{"formula": "bare anatase TiO2(101)", "case": "reaction H2O → OH* + H* (dissociative adsorption), 1.16 nm² cell", "xc": "r2SCAN+rVV10", "surface-normal dipole change per cell (outward positive), from the surface before the step to the adsorbed products [e Å]": 0.16}
{"formula": "interstitial-type H defect near the interface of an orthorhombic Hf0.5Zr0.5O2(100) layer on non-crystalline SiO2", "case": "6.4 Å into the amorphous SiO2 from interface 1, bonded to 1 O at charge +1, bonded to 1 Si at charge -1, Fermi level at the VBM of orthorhombic Hf0.5Zr0.5O2, against H2 molecules", "xc": "DFT (r2SCAN)", "remark": "one site in one model; its depth differs with its charge; not checked against measurements", "formation energy for a defect charge of -1 [eV]": 5.23}
{"formula": "the reaction CH3CH2CH2CH3* → CH3CH2CH2CH2* + H* on Al/Cu-terminated θ-CuAl2(101)", "xc": "harmonic transition-state theory on optB88-vdW//rev-vdW-DF2", "remark": "the same calculation in rev-vdW-DF2 missed its lab check on barriers", "log10 of the forward rate coefficient in s⁻¹ at 200 °C": -4.3, "log10 of the forward rate coefficient in s⁻¹ at 300 °C": -1.6, "log10 of the forward rate coefficient in s⁻¹ at 400 °C": 0.4, "common logarithm of the rate constant of the back reaction in s⁻¹ per site, at 300 °C and unit coverages": 0.3, "common logarithm of the reaction probability per molecule striking the surface from the gas at 300 °C": -13.4}
{"formula": "amorphous GeSe", "case": "one N2 molecule, at one cell's bottleneck, in a ring of 11 Ge and 5 Se atoms, centred 1.8 Å from the nearest atom of the undisturbed glass, closest contact N to Se 2.88 Å", "xc": "PBE0-D3(BJ) on r2SCAN+rVV10 geometries", "remark": "not checked against measurements; a learned potential made the glass; the top is approximate, as no saddle converged", "permeation barrier (highest point on the lowest-barrier path through the glass, relative to the free gas) [eV]": 1.31, "bottleneck energy of the easiest diffusion path through the glass, relative to the most stable site [eV]": 1.08}
{"formula": "monoclinic ZrO2", "sg": "P21/c", "case": "Si on Zr's site next to interstitial F, charge -1, C1 symmetry, local vibrational mode: the 4th highest of 4", "xc": "DFT (r2SCAN)", "remark": "its lab check passed, but had no case like this", "harmonic vibrational wavenumber [cm^-1]": 911, "ω_harm (defect ²⁸Si → ³⁰Si) [cm^-1]": 906, "harmonic frequency ω with an O atom 1.62 Å away from the defect's Si labeled as ¹⁸O instead of ¹⁶O [cm^-1]": 879}
{"formula": "amorphous SiO2 with 4.1 OH per nm²", "case": "etch step (*O)2Si(OH)2 + HF(g) → (*O)SiF(OH)2 + *OH (HF breaking the Si-O back bond), at a site where one Si atom starts bonded to O at 1.60, O at 1.63, O at 1.64, O at 1.64 Å, 1.45 nm² cell", "xc": "r2SCAN+rVV10", "remark": "not checked against measurements; one patch of a glass that a learned potential made; one site of one small amorphous model; the surface is metastable, as it has a lower form", "adsorption energy before reaction (negative if bound) [eV]": -0.78, "energy change from the separated reactants to the product [eV]": -0.58, "ΔE_rxn (separated reactants → product, most favourable site found) [eV]": -0.83}
{"formula": "water-solvated [Hf(C7H3NO4)(OH)2(H2O)2] complex", "case": "pentagonal bipyramidal, singlet, ligand bound by 2 carboxyl O and 1 ring N; ligand, in any protonation state: dipicolinate", "xc": "B3LYP-D4/C-PCM with no outer waters", "min. Hf–O bond length (ligand carboxyl O) [Å]": 2.191, "Hf–O(ligand carboxyl) bond length (max.) [Å]": 2.227, "r(Hf–N_ring) [Å]": 2.338, "shortest Hf–O(hydroxide) distance [Å]": 1.988, "Hf–OH bond length (max) [Å]": 2.041, "Hf–OH₂ distance [Å]": 2.290}
{"formula": "cubic Y2O3", "sg": "#206", "case": "pair made of Si on the Y site and a missing O atom, charge +3, on the Y site with 6 O at 2.25 to 2.33 Å, atom: Si with 4 O at 1.67 to 1.69 Å, part of the defect", "xc": "DFT (r2SCAN)", "ground-state partial charge on silicon from Bader analysis [e]": 3.16}
{"formula": "gaseous CH2Br", "case": "name: bromomethyl radical", "xc": "binary-encounter-Bethe (BEB) theory on G0W0 levels//ωB97X-D3(BJ)", "remark": "not checked against measurements", "total ionisation cross section σ_ion for 70 eV electrons [Å²]": 7.14, "total ionisation cross section σ_ion for 100 eV electrons [Å²]": 6.74, "total ionisation cross section σ_ion for 200 eV electrons [Å²]": 5.11, "total ionisation cross section σ_ion for 500 eV electrons [Å²]": 2.89, "total ionisation cross section σ_ion for 1000 eV electrons [Å²]": 1.73}
{"formula": "interstitial O near the SiO2/Al0.25Ga0.75N interfaces on both polar faces", "case": "0.4 Å into the amorphous SiO2 from interface 2, the N face, (000-1), of Al0.25Ga0.75N against SiO2, bonded to 1 N + 1 Si at charge +1, bonded to 1 Al + 1 Ga + 1 Si at charge -2, Fermi level at the VBM of Al0.25Ga0.75N, against O2 molecules", "xc": "hybrid DFT (HSE06)", "remark": "one site in one model; includes a wider rearrangement of the stack; not checked against measurements", "formation energy for a defect charge of +1 [eV]": -0.83}
{"formula": "zincblende SiC", "case": "Cr on the C site, q = +2, 2S = 2, relaxed to a structure like Cr_i + adjacent vacancy", "xc": "DFT (r2SCAN)", "remark": "rough, as a distortion around the defect is nearly unstable; the force constants are rough", "stretching constant k(Cr–C) for the nearest C among atoms neighboring Cr or its starting site [eV/Å²]": 7.7, "Cr–C stretching force constant for the 2nd to 3rd nearest C atoms among the neighbors of Cr and of its initial site [eV/Å²]": 7.4, "Cr–Si bond-stretching force constant k (3 closest Si among the neighbours of Cr and of its original site) [eV/Å²]": 12.8, "radial force constant for the 4th shortest Cr–Si contact (counting Si atoms neighbouring Cr or its unrelaxed site) [eV/Å²]": -1.6}
{"formula": "bare Ru(0001)", "case": "band of the W-C stretch of C bonded to O and W (mixed with the skeletal bend at C bonded to O and Ru; 2 modes per cell) at the reacting site after the step W(CO)5* → W(CO)4* + CO* (earlier: W(CO)6 dissociates at its bond to CO), 1.0 nm² cell", "xc": "rev-vdW-DF2", "remark": "the product may have lower forms", "mean internuclear distance r of the bonds taking part in the stretch [Å]": 2.035}
{"formula": "alpha-Al2O3", "sg": "#167", "case": "Na on the Al site, net magnetization 1 μB (q = -1), 0 μB (q = -2)", "xc": "DFT (r2SCAN)", "remark": "less sure for a partly filled level; such energies were too low in their lab check", "Eem for electron capture at q = -1 (vertical, if radiative) [eV]": 5.60, "vertical absorption energy for exciting an electron from the defect at charge -2 to the conduction band [eV]": 6.79, "photon energy of vertical emission on hole capture at charge -2, if radiative [eV]": 0.36, "vertical photoionization energy for hole emission from charge state -1 [eV]": 1.55}
{"formula": "(110) ZnF2 surface", "case": "reaction Zn* + 2 F* + 2 PEt3(g) → Zn vacancy + ZnF2(PEt3)2(g) at a top Zn atom (originally bonded to 5 F), 1.65 nm² surface cell", "xc": "rev-vdW-DF2//r2SCAN+rVV10", "remark": "not checked against measurements", "net reaction energy per atom removed [eV]": 1.08}
{"formula": "Si3N4/GaN structure with polar interfaces", "case": "Si atom (bonded to 4 N at 1.72 to 1.82 Å; 3.0 Å from the defect's centre; 4.1 Å into the amorphous Si3N4 from the interface at the Ga face (0001) of GaN) at an N vacancy (charge +3; 5.1 Å into the amorphous Si3N4 from the interface at the Ga face (0001) of GaN) in a stack", "xc": "PBEsol ΔSCF on HSE06 geometries", "remark": "atoms' shifts narrowly missed their lab check; one small model of the interface; includes a wider rearrangement of the stack; a lower structure may be missing; the frozen core made Si's shifts 12% too large in test molecules", "ΔEB(Si 2p) relative to the same atom in the defect-free system [eV]": 1.46, "Si 2p chemical shift due to initial-state effects, relative to the same atom in the defect-free system [eV]": 1.53, "ΔEB^final(Si 2p), screening term only, vs. the same atom without the defect [eV]": -0.07}
{"formula": "silicon dangling bond with two Si neighbors and one O neighbor, near the interface between Si(001) and HfSiO4", "case": "0.7 Å into the Si from interface 1, the upper (001) face of Si against HfSiO4, total charge 0, reaction: Si• + H2O → Si-OH + H", "xc": "LC-ωPBE", "remark": "one path at one site in one model; the start was held apart, and is no minimum; the released atom ends up bonded, not free; more than one step, with one saddle converged; the path dips below its start; not checked against measurements", "Ea,fwd [eV]": 0.10}
{"formula": "thermal ALD of NiAl on its own Al-terminated (100) surface, NiCp(NO) then AlH(CH3)2", "case": "doses: 10 Pa for 2 s then 100 Pa for 10 s, with 5 s purges", "xc": "a mean-field microkinetic model on optB88-vdW//rev-vdW-DF2 (worse than guessing on published processes)", "remark": "this model missed its lab check; growth from the precursor alone may be false; the precursor already loosens a ligand as it lands; the model has no sink for the precursor's carbon, so any that stays limits growth; saturation is unsure, as dense layers rebuild the surface; the cycles deposit an excess of the co-reactant's metal, with solid C favoured; the co-reactant alone keeps depositing its own metal", "net GPC (Al, 300 °C) [atoms/nm²]": 17, "net GPC (Ni, 300 °C) [atoms/nm²]": 0.00, "net GPC (Al, 400 °C) [atoms/nm²]": 930, "net GPC (Ni, 400 °C) [atoms/nm²]": 0.013}
{"formula": "Ru2Al3", "sg": "#139", "case": "free-standing wire, 0.44 nm across and running along [110],, 5 atoms per unit cell, composition Al3Ru2", "xc": "PBEsol on rescaled r2SCAN geometries", "remark": "not checked against measurements", "excess energy with respect to bulk at 0 K [eV atom⁻¹]": 2.009, "energy relative to bulk, normalised to the nominal surface area (T = 0 K) [J m-2]": 2.65}
{"formula": "a single Ru adatom at a close-packed step of V(110)", "xc": "r2SCAN+rVV10", "ΔE(terrace → step foot) [eV]": -0.500}
{"formula": "clean AlN(10-10) surface", "case": "surface Al atom (bonded to 3 N, and to F of the adsorbate; 0.1 Å above the adsorbate-free surface's top heavy atom; one of 2 alike) beside reacted BF3 (split into BF2 (on Al and N) and F (on Al)), adsorbed at an areal density of 1.08/nm²", "xc": "HSE06 ΔSCF on r2SCAN+rVV10 geometries", "remark": "its lab check passed, but had no case like this; other products may be lower", "EB(Al 2p3/2) − EB(substrate Al 2p3/2) [eV]": 0.97}
{"formula": "InAlP2:C (P-4m2, 12.5% of Al sites, [C] = 1.4×10²¹ cm⁻³)", "case": "chemically ordered alloy, neutral supercell dopants, host r2SCAN lattice constants, m site symmetry, SOC neglected", "xc": "DFT (r2SCAN)", "remark": "not checked against measurements; another form is close in energy, and other methods may prefer it", "total magnetization per dopant atom [μB]": 1, "spin magnetic moment at the C site [μB]": 0.35, "moment carried by the atoms neighbouring carbon [μB]": 0.04}
{"formula": "a shorted capacitor of polar (Pca21) ZrO2 (001) between Mo(110) electrodes", "case": "8 cation planes thick, bcc Mo strained to fit the film, abrupt single-domain model, polarization counted from cubic fluorite, with 1/2 F added for each outermost cation at its top interface, polarized away from the top interface", "xc": "r2SCAN+rVV10", "remark": "not checked against measurements", "top-interface n-type SBH change from its stoichiometric value [eV]": 0.04}
{"formula": "singly coordinated O bonded to one Al near the a-Al2O3/monolayer WSe2 interface", "case": "1.1 Å into the amorphous Al2O3 from interface 2, total charge 0, reaction: O-H → bare O + H on a nearby anion", "xc": "r2SCAN+rVV10 + transition-state theory with a kT/h prefactor", "remark": "one path at one site in one model; not checked against measurements", "log10 of the ZPE-corrected forward rate constant in s⁻¹ at 125 °C": 2.5, "log10 of the ZPE-corrected forward rate constant in s⁻¹ at 400 °C": 7.0}
{"formula": "amorphous In-Ga oxide (In:Ga = 1:5)", "case": "O atom (neighbours Ga at 1.86 Å (which has 4 O), Ga at 1.88 Å (4 O), Ga at 1.96 Å (3 O); 2.9 Å from the defect) at an O vacancy (charge 0; the missing O was bonded to 3 Ga; nearest metals Ga at 1.4 Å, Ga at 1.5 Å, Ga at 2.3 Å, Ga at 2.7 Å and Ga at 3.4 Å)", "xc": "r2SCAN with a full core hole", "remark": "such values missed their lab check; a learned potential made the glass; includes a lasting rearrangement of the glass", "ΔE_onset (O K-edge XAS, relative to the same atom without the defect) [eV]": 0.03, "O K-edge NEXAFS centroid shift referenced to the same atom without the defect [eV]": -0.17}